compound & symmetry & case & functional & remark & result \\
\hline
Mo & Im-3m & Nb on Mo's site at the ⟨100⟩ edge dislocation, Burgers vector ⟨100⟩, line along ⟨011⟩, glide plane (011), one defect per 8.9 Å of line & DFT (PBEsol) & the same calculation in r2SCAN missed its lab check in other metals & binding energy to the dislocation (positive if they attract) 0.27 eV \\
extra W atom in hydrogenated amorphous silicon carbide (SiC:H) with 42% H & - & net charge +2, mean of per-cell minimum-energy sites & DFT (r2SCAN) & the glass is a bond-switching model & net spin moment 0.0 μB \\
cleavage of the Ge–Ge bond in the Ge cluster model Ge(OH)$_2$F-GeH$_3$ by aqueous HF$_2$⁻ & - & with 3 extra explicit water molecules and 1 M etchant, via an associative route & r2SCAN-D4/SMD//B3LYP-D4 & this method missed its lab check; B3LYP-D4 and ωB97M-V disagree, so the saddle may be misplaced; ωB97M-V's barriers for Ge and SiGe are far above those from measured etch rates & Gibbs energy barrier at 25 °C (largest rise from the reactants or any minimum reached first) 118.3 kJ/mol; log10 of the Eyring rate per bond in s⁻¹ (25 °C, 1 mol/L of etchant) -7.9 \\
gas-phase dissociative ionization e⁻ + TaCl2(NMe2) → TaCl2 + NMe2⁺ (rearranged) + 2 e⁻ & - & - & B2GP-PLYP-D3(BJ)//ωB97X-D3(BJ) & not checked against measurements; a ground state's spin is unsure & thermochemical threshold energy at 0 K 9.91 eV \\
gaseous Zn(Me-amd) & - & name: (N,N'-dimethylacetamidinato)zinc & binary-encounter-Bethe (BEB) theory on Hartree-Fock orbitals with an ωB97M-V threshold & this method missed its lab check & peak total electron-impact ionization cross section 17.0 Å² \\
monoclinic HfO$_2$(001) after amination, with bridge-bonded NH$_2$ at 3.8 nm⁻² and bridge-bonded OH at 3.8 nm⁻² & - & O atom (bonded to N and Hf of the surface) of adsorbed atomic O, surface concentration Γ = 0.95 nm⁻² & PBEsol ΔSCF on r2SCAN+rVV10 geometries & not checked against measurements; the surface is metastable, as it has a lower form; at best metastable, as a reacted form is lower; a bond of the surface opens & core-level O 1s binding-energy shift (relative to O bonded to 2 H in gaseous H2O) -4.07 eV \\
In$_2$O$_3$ (Ia-3) doped with cerium to 9.5×10²⁰ cm⁻³ (3.12% of the indium sites) & - & neutral dopants in a periodic cell, adjacent to 6 O, pure-host r2SCAN lattice, point group 2 at the site & DFT (r2SCAN) & not checked against measurements; another form is close in energy, and other methods may prefer it & mean linear lattice strain if the cell were freed 0.363 %; linear lattice strain per dopant density 3.80 Å³; calculated change in the band gap from the dopants' lattice strain alone -0.062 eV \\
AuAl$_2$ intermetallic & Fm$\bar{3}$m & vacancy-assisted Zn migration, Al sublattice, paired with V_Al, rich limits at the elemental references or the onset of spontaneous vacancy formation, other compounds not considered & RPBE on r2SCAN geometries & the same calculation in r2SCAN missed its lab check; diffusion in real samples may be far faster & activation energy of diffusion with equilibrium vacancies (Au-rich) 1.73 eV; activation energy of diffusion with equilibrium vacancies (Al-rich) 2.35 eV \\
C_O-H complex near the a-Al$_2$O$_3$/a-InGa$_3$Zn$_2$O$_8$ interface & - & d$_{int}$ = 1.0 Å (in a-InGa$_3$Zn$_2$O$_8$, from interface #1) & hybrid DFT (HSE06) & one site in one model; one charge is only metastable; the passivant doesn't stay bonded at the defect; includes a wider rearrangement of the stack; an unsure charge correction; its depth differs with its charge; this method missed its lab check & transition level above valence band of amorphous InGa3Zn2O8 (+7/+6) 4.61 eV \\
Zn2SnO4 & P4122 & Ir on Zn's site, on the 4a site with 6 O neighbours at a mean 2.13 Å & hybrid DFT (HSE06) & spin-orbit coupling matters here, and is left out; less sure for a partly filled d or f shell; the host's gap may be too narrow & transition level above valence band (+3/+2) 0.33 eV; transition level below conduction band (+3/+2) 2.98 eV; transition level above valence band (+2/+1) 1.45 eV; transition level below conduction band (+2/+1) 1.86 eV \\
vacant O site with 2 N occupying 2 adjacent O sites, near the amorphous SiO$_2$/amorphous InGaZnO$_4$ interface & - & d$_{int}$ = 1.3 Å (in a-InGaZnO$_4$, from interface #1) & hybrid DFT (HSE06) & one site in one model; the defect moves or rebonds away from this site; this method missed its lab check & isotropic N-14 hyperfine coupling of the atom with the most spin (charge state +5) 49.3 MHz \\
NiAl intermetallic & Pm$\bar{3}$m & random substitution of nickel by copper, 12% of Ni sites, equivalent to 6.1 per 100 total lattice sites & r2SCAN on PBEsol geometries & - & density of states at the Fermi level 0.34 states/(eV atom) \\
rutile MgF$_2$ & P4$_2$/mnm & substitutional vanadium on the Mg site, best-case growth conditions for incorporation, μ_V = 0 eV and μ_Mg = -2.34 eV with the elemental standard states as zero & r2SCAN with HSE06 band edges & not checked against measurements & formation energy with Fermi level at valence band top (charge +1) -5.01 eV; formation energy with Fermi level at valence band top (charge 0) -0.05 eV; formation energy with Fermi level in mid gap -0.28 eV \\
a single Sb adatom at a B step (with a triangular microfacet) of Ag(111) & - & - & RPBE & the same calculation in r2SCAN+rVV10 missed its lab check on barriers & hopping barrier on the upper terrace 0.034 eV; hopping barrier along the step's foot 0.354 eV; barrier for descending the step by a hop, from its upper edge 0.571 eV; Ehrlich-Schwoebel barrier by a hop (descent saddle less terrace saddle) 0.537 eV; barrier for descending the step by exchange, from its upper edge 0.042 eV; Ehrlich-Schwoebel barrier by exchange (descent saddle less terrace saddle) 0.008 eV \\
a-SiO$_2$ with a free-OH surface coverage of 1.4 groups/nm² & - & etch step (*O)3Si(OH) + HF(g) + H2O(g) → (*O)3SiF + H2O(g) + H2O(g) (HF replacing OH, with H2O as the proton's relay), reaction site: Si, initial bonds to O: 1.62, 1.63, 1.65 and 1.66 Å, bond broken: 1.62 Å, cell area: 1.45 nm² & transition-state theory on rev-vdW-DF2//r2SCAN+rVV10 & r2SCAN+rVV10 missed its lab check on barriers; one patch of a glass that a learned potential made; one site of one small amorphous model; the products lie above the transition state; the surface is metastable, as it has a lower form & log10 of the rate constant of crossing the barrier in s⁻¹ (from the adsorbed state, 25 °C) 0.6; log10 of the rate constant of crossing the barrier in s⁻¹ (from the adsorbed state, 250 °C) 5.1; log10 of the rate constant of crossing the barrier in s⁻¹ (from the adsorbed state, 600 °C) 7.5 \\
wurtzite BeO & P63mc & Cd on Be's site & DD-RSH-CAM & a charge may not be stable; the host's gap may be too wide & transition level above valence band (0/-1) 9.65 eV; transition level below conduction band (0/-1) 2.01 eV; transition level above valence band (-1/-2) 9.69 eV; transition level below conduction band (-1/-2) 1.97 eV \\
orthorhombic-phase (100) Hf$_{0.5}$Zr$_{0.5}$O$_2$ on top of a-Al$_2$O$_3$ & - & Al atom (bonded to 5 O at 1.81 to 1.96 Å; 3.4 Å from the defect's centre; 2.3 Å into the amorphous Al2O3 from the interface) at interstitial O (charge +2; spin moment 2 μB; 0.6 Å into the amorphous Al2O3 from the interface) in a stack & hybrid DFT (HSE06) & one small model of the interface; the alloy is an ordered stand-in; a lower structure may be missing & intrinsic-atomic-orbital (IAO) charge of Al (ground state) 1.32 e \\
As-substituted γ-InSe (R3m, 3.12% As on the Se site, 5.3×10²⁰ cm⁻³) & - & bulk vdW solid, neutral dopant array, 3-fold In-coordinated site in the lower half of the layer (z), undoped-host lattice parameters from r2SCAN+rVV10, site point group 3m, SOC off & TASK on r2SCAN+rVV10 geometries & not checked against measurements; another form is close in energy, and other methods may prefer it & shift of the valence band edge on doping (aligned at the host's cores) 0.149 eV; spectral weight kept by the valence band edge 89 %; share of the valence band edge on As 8.6 %; shift of the conduction band edge on doping (aligned at the host's cores) 0.056 eV; spectral weight kept by the conduction band edge 99 %; share of the conduction band edge on As 1.2 % \\
amorphous In2O3 & - & O atom (neighbours In at 2.07 Å (which has 4 O), In at 2.11 Å (5 O), In at 2.14 Å (5 O); 2.1 Å from the defect) at an O vacancy (charge +2; the missing O was bonded to 4 In; nearest metals In at 2.2 Å, In at 2.6 Å, In at 2.7 Å, In at 2.8 Å and In at 3.6 Å), 1 eV broadening, energy scale calibrated to ZnO's measured peak & r2SCAN with a full core hole & such values missed their lab check; a learned potential made the glass; includes a lasting rearrangement of the glass & onset of the O K-edge absorption (where the cross-section reaches 0.25 Mb) 531.50 eV; centroid of the O K-edge absorption (over 528 to 548 eV) 537.92 eV; peak energy of the O K-edge absorption (1st of 4 peaks) 533.2 eV; peak energy of the O K-edge absorption (2nd of 4 peaks) 536.8 eV; peak energy of the O K-edge absorption (3rd of 4 peaks) 538.9 eV; peak energy of the O K-edge absorption (4th of 4 peaks) 544.4 eV \\
Ir(EtCp) adsorbed on Ir(100) & - & - & optB88-vdW//rev-vdW-DF2 & the same calculation in rev-vdW-DF2 missed its lab check & formation energy (against Ir(s), CH4(g) and H2(g)) 4.72 eV \\
uncovered (10$\bar{1}$0) surface of hexagonal wurtzite-type ZnO & - & ordered monolayer of the carboxylic acid C3H6O2 (R-COOH → RCOO* + H*, R = ethyl, H* on a surface anion), 3.98 molecules/nm², 2 per cell & rev-vdW-DF2 & this kind of calculation missed its lab check; such changes were mostly too negative & change in work function on coating (the step in the vacuum level, with no band bending) -0.66 eV \\
orthorhombic Pmc2₁ MgZnO$_2$ with Sn at 1.3×10²¹ cm⁻³ on 6.25% of Mg sites & - & long-range-ordered alloy, regularly spaced neutral dopants, constrained to the pristine r2SCAN cell, no SO coupling & HSE06 on r2SCAN geometries & not checked against measurements & shift of the valence band edge on doping (aligned at the host's cores) -0.019 eV; spectral weight kept by the valence band edge 90 %; share of the valence band edge on Sn 0.1 % \\
bare Ta(110) slab & - & N atom (bonded to 2 C, and to 2 Ta of the surface) of intact adsorbed pyridine, surface concentration Γ = 0.81 nm⁻² & PBEsol ΔSCF on r2SCAN+rVV10 geometries & not checked against measurements & core-level N 1s binding-energy shift (relative to N bonded to 2 C in gaseous pyridine, after adding the adsorbate-free surface's work function) -0.98 eV \\
H/Si(110) at a coverage of one H on every top-layer Si atom & - & etch step F2(g) → F (on the site's neighbour Si) + F (on the site's own Si), with the surface's Si-Si parted (the first reaction of F2 near the Si-Si back bond of (*Si)(*SiH)SiF2; once the site has reacted with 1 HF), periodic slab with a lateral area of 1.25 nm² & RPBE//r2SCAN+rVV10 & r2SCAN+rVV10 missed its lab check on barriers; another bond may react more easily; the saddle may be that of another motion & activation barrier (from the adsorbed state) 0.01 eV; transition-state energy (relative to the separated reactants) 0.06 eV; reverse barrier 6.41 eV; overall barrier (largest rise from any state to a later one) 0.06 eV \\
reaction Sc(Me-amd)Cp2* + H* → Sc(Me-amd)(Cp)* + CpH* on Sc/Si-terminated ScSi(010) (axes c < a < b) & - & Me-amd: N,N'-dimethylacetamidinate & harmonic transition-state theory on RPBE//rev-vdW-DF2 & the path may rise further; only an estimate, as no saddle converged & log10 of the backward rate constant in s⁻¹ (300 °C, per site at unit coverages) -7.7 \\
zircon-type HfSiO$_4$ & - & diffusion of interstitial Ni, path: the lowest for long-range travel along one line, charge +2 & hybrid DFT (HSE06) & the supercell may bias an open shell's anisotropy; not checked against measurements & lowest principal value of the saddle's elastic dipole less the ground state's orientation average (positive if it expands the crystal) -1.2 eV; middle principal value of the saddle's elastic dipole less the ground state's orientation average (positive if it expands the crystal) 3.4 eV; highest principal value of the saddle's elastic dipole less the ground state's orientation average (positive if it expands the crystal) 6.4 eV \\
cubic Dy$_2$O$_3$ & - & As$_\text{O}$ & DFT (r2SCAN) & - & Bader charge of the As atom (defect charge +7) 2.69 e \\
aqueous-phase scission of the silicon–nitrogen bond in SiF$_3$-N(CH$_3$)SiH$_3$ (a molecular model for SiCN) by the HF$_2$⁻ ion & - & with 3 extra explicit water molecules and 1 M etchant, via an associative route & PBE0-D3(BJ)/SMD//B3LYP-D4 & this method missed its lab check; the change with temperature is unreliable; ωB97M-V's Si-N barriers are far below those from measured etch rates & log10 of the Eyring rate per bond in s⁻¹ (80 °C, 1 mol/L of etchant) 5.7 \\
hydroxylated α-Al2O3(0001), with 15.3 bridging OH per nm², then modified (OH replaced by Cl: 15.3 per nm²) & - & recoil ejection of Al2Cl5 from the surface, Al$_2$Cl$_5$ launched as a whole along the outward normal, its Al having 2 bonds to surface Cl and lying 1.71 Å below the outermost atom, 1.37 nm² surface cell, T = 0 K & DFT (r2SCAN) & - & mean length of its Al-Cl bonds to the surface (before the kick) 2.30 Å; mean Al-Cl bond length within the group (before the kick) 2.20 Å; total Bader charge of the group (before the kick) 0.80 e; Bader charge of the kicked Al (before the kick) 2.39 e; mean Bader charge of the Cl bonded to it (before the kick) -0.81 e \\
GaF$_3$(01$\bar{1}$2), fivefold site & - & reaction Ga* + 3 F* + iPrOH(g) → Ga vacancy + GaF2(OiPr)(g) + HF(g) at a top Ga atom (originally bonded to 5 F), lateral cell area of 2.01 nm² & HSE06-D3(BJ)//r2SCAN+rVV10 & r2SCAN+rVV10 missed its lab check on which materials etch & overall reaction energy per atom removed 4.36 eV \\
low-density a-InGaZnO$_4$ (ρ = 5.24 g/cm³) & - & O atom (bonded to 3 In and 1 Ga; to 3 In without the defect; 2.98 Å from the defect) at an O vacancy holding one H (charge -1; as H on metal; the missing O was bonded to 2 In and 1 Zn; nearest metals In at 1.5 Å, In at 1.8 Å, Zn at 2.1 Å, Ga at 3.3 Å and Zn at 3.5 Å) & DFT (r2SCAN) & not checked against measurements; a learned potential made the glass; it may ionize in a larger cell; metals trap two of the electrons, and in HSE06 such forms are almost never as stable as charge +1; without the cell's charged background, about 0.2 eV higher per unit of positive charge; with the core hole its sign may differ & initial-state O 1s binding-energy shift (relative to its element's mean in the defect-free film) -0.08 eV; initial-state O 1s binding-energy shift (relative to the same atom without the defect) 0.24 eV \\
amorphous HfO$_2$ layer between (001)-oriented TaN electrodes with an additional 4.8 oxygen atoms per square nanometre & - & O atom (bonded to 1 Ta at 2.10 Å and 3 Hf at 2.12 to 2.34 Å; 2.6 Å from the defect's centre; 2.0 Å into the amorphous HfO2 from the electrode's outer plane) at an O vacancy (2.0 Å into the amorphous HfO2 from the electrode's outer plane) in a stack & LAK ΔSCF on r2SCAN geometries & atoms' shifts narrowly missed their lab check; one small model of the interface; the stack has a lower, rebuilt form; includes a wider rearrangement of the stack; atoms move off their sites; the oxide's binding energies are probably too high & core-level O 1s binding energy (from the Fermi level, calibrated to one measured line) 531.09 eV \\